r2SCAN+rVV10 gives HfO2 (Pca2₁) (clamped to the polar phase's (101) plane at +2% biaxial strain, in its own lowest orientation) (remark: not checked against measurements) an energy difference from the polar Pca2_1 film, E − E_film(Pca2_1) of 0.0 meV per formula unit.
r2SCAN+rVV10 predicts that polar orthorhombic Hf0.5Zr0.5O2 with Ti substituting for 6.25% of the cations (clamped to the polar phase's (001) plane at -2% biaxial strain, in its own lowest orientation, one quasi-random Hf15Zr15Ti2O64 cell) (remark: not checked against measurements) has an energy difference from the polar Pca2_1 film, E − E_film(Pca2_1) of -20.4 meV per formula unit.
DFT (PBEsol) gives polar orthorhombic (Pca21) ZrO2 (clamped to the polar phase's (001) plane at -3% biaxial strain, in its own lowest orientation) (remark: not checked against measurements) an energy difference from the polar Pca2_1 film, E − E_film(Pca2_1) of -61.6 meV per formula unit.
DFT (r2SCAN) predicts that monoclinic (P21/c) ZrO2 with Ba on 3.12% of the cation sites and compensating vacancies on 1.56% of the O sites (clamped to the polar phase's (001) plane at -3% biaxial strain, in its own lowest orientation, one quasi-random Zr31BaO63 cell) (remark: not checked against measurements) has an energy difference from the polar Pca2_1 film, E − E_film(Pca2_1) of -26.9 meV per formula unit.
DFT (PBEsol) gives Ge:Hf0.5Zr0.5O2 in the antipolar Pbca phase, 6.25 cation% Ge (clamped to the polar phase's (001) plane at +1% biaxial strain, in its own lowest orientation, one quasi-random Hf15Zr15Ge2O64 cell) (remark: not checked against measurements) an energy difference from the polar Pca2_1 film, E − E_film(Pca2_1) of 20.4 meV per formula unit.
DFT (r2SCAN) predicts that ZrO2 in the tetragonal P42/nmc phase with 6.25% germanium substitution on the cation sublattice (clamped to the polar phase's (111) plane at 0% biaxial strain, in its own lowest orientation, one quasi-random Zr30Ge2O64 cell) (remark: the same calculation in r2SCAN+rVV10 missed its lab check) has an energy difference from the polar Pca2_1 film, E − E_film(Pca2_1) of -12.3 meV per formula unit.
HSE06 on r2SCAN+rVV10 geometries predicts that antipolar orthorhombic (Pbca) Hf0.5Zr0.5O2 with Y on 6.25% of the cation sites and compensating vacancies on 1.56% of the O sites (clamped to the polar phase's (001) plane at 0% biaxial strain, in its own lowest orientation, one quasi-random Hf15Zr15Y2O63 cell) (remark: not checked against measurements) has an energy difference from the polar Pca2_1 film, E − E_film(Pca2_1) of -5.5 meV per formula unit.
DFT (r2SCAN) gives gadolinium-doped Hf0.5Zr0.5O2, monoclinic P21/c polymorph, 6.25% cation-site substitution, 1.56% of O sites vacant as compensation (clamped to the polar phase's (001) plane at -2% biaxial strain, in its own lowest orientation, one quasi-random Hf15Zr15Gd2O63 cell) (remark: not checked against measurements) an energy difference from the polar Pca2_1 film, E − E_film(Pca2_1) of -25.4 meV per formula unit.